DFT results

formula  symmetry  method  volume by a learned potential, on a structure that it relaxed and DFT didn't [Å³ per atom]  formation energy by a learned potential, on a structure that it relaxed and DFT didn't [eV per atom]  energy above rivals by a learned potential, on a structure that it relaxed and DFT didn't [meV per atom]
MnScTi2N3  P4/nmm  a learned potential, on a structure that the potential relaxed and DFT didn't  10.40  -1.542  91
Tl2SnS12  P321  a learned potential, on a structure that the potential relaxed and DFT didn't  26.84  -0.069  117